C<sub>6</sub>H<sub>14</sub>As<sub>4</sub>O<sub>4</sub>Te<sub>2</sub> [P-1, no. 2]
functional: r2SCAN+D3(BJ)
hole effective mass m<sub>h</sub>* harmonically averaged over directions: 1.758 mₑ

H<sub>4</sub>I<sub>4</sub>SeSn<sub>4</sub>Te<sub>3</sub> [R3m, no. 160]
functional: GLLB-SC
hole effective mass m<sub>h</sub>* harmonically averaged over directions: 0.810 mₑ

rhombohedral AsNaO6Sc2 [#146]
functional: DFT-HSE06
remark: doubtful
hole effective mass m<sub>h</sub>* harmonically averaged over directions: 4.992 mₑ

C<sub>12</sub>H<sub>28</sub>NiP<sub>2</sub>Se<sub>4</sub> [P2<sub>1</sub>/c, no. 14], at 1.5 GPa
functional: r2SCAN+rVV10
remark: doubtful
hole effective mass m<sub>h</sub>* harmonically averaged over directions: 7.456 mₑ

LaLuSe<sub>3</sub> [Pnma, no. 62]
functional: DFT-PBEsol
hole effective mass m<sub>h</sub>* harmonically averaged over directions: 0.361 mₑ

C<sub>4</sub>H<sub>4</sub>GaI<sub>3</sub>N<sub>2</sub> [P-1, no. 2], +1.6% (001) biaxial strain, out-of-plane dimension fixed
functional: DFT (LDA)
remark: doubtful
hole effective mass m<sub>h</sub>* harmonically averaged over directions: 2.016 mₑ

PtS<sub>8</sub>Sn<sub>2</sub>Zr [C2/m, no. 12]
functional: DFT-PBEsol
remark: doubtful
hole effective mass m<sub>h</sub>* harmonically averaged over directions: 0.903 mₑ

HAlTeO5 [C2/c]
functional: DFT-r2SCAN
remark: doubtful
hole effective mass m<sub>h</sub>* harmonically averaged over directions: 3.603 mₑ

Ag<sub>3</sub>F<sub>7</sub>Ge [R3m, no. 160]
functional: DFT-PBEsol
remark: doubtful
hole effective mass m<sub>h</sub>* harmonically averaged over directions: 2.935 mₑ

higher manganese silicide Mn<sub>4</sub>Si<sub>7</sub>, +1.6% [001] uniaxial strain
functional: DFT-PBEsol
hole effective mass m<sub>h</sub>* harmonically averaged over directions: 1.987 mₑ
strain energy: 3.203 meV/atom
uniaxial tensile stress (negative in compression): 5.466 GPa

CaFLiSe [P4/nmm, no. 129]
functional: DFT-PBEsol
remark: doubtful
hole effective mass m<sub>h</sub>* harmonically averaged over directions: 0.754 mₑ

C<sub>6</sub>N<sub>6</sub>O<sub>3</sub> [P2<sub>1</sub>, no. 4]
functional: rVV10
remark: doubtful
hole effective mass m<sub>h</sub>* harmonically averaged over directions: 5.370 mₑ

ScOI (scandium oxyiodide) [C2/m, no. 12], ε<sub>biax</sub> = -2% in the (100) plane
functional: r2SCAN+D3(BJ)
hole effective mass m<sub>h</sub>* harmonically averaged over directions: 0.668 mₑ
strain energy: 9.285 meV/atom
⟨σ<sub>∥</sub>⟩ (tension positive): -3.460 GPa

Cs<sub>3</sub>MnO<sub>4</sub> [I-42m, no. 121], at the lattice parameters of Cs<sub>3</sub>ReO<sub>4</sub>
functional: DFT-PBEsol
remark: doubtful
hole effective mass m<sub>h</sub>* harmonically averaged over directions: 4.300 mₑ

Cd<sub>2</sub>HfO<sub>6</sub>Ti [R3, no. 146], +3% [0001] uniaxial strain
functional: DFT-PBEsol
remark: doubtful
hole effective mass m<sub>h</sub>* harmonically averaged over directions: 1.681 mₑ

BaCaHf<sub>2</sub>O<sub>6</sub> [Pmm2, no. 25]
functional: DFT-r2SCAN
remark: doubtful
hole effective mass m<sub>h</sub>* harmonically averaged over directions: 1.589 mₑ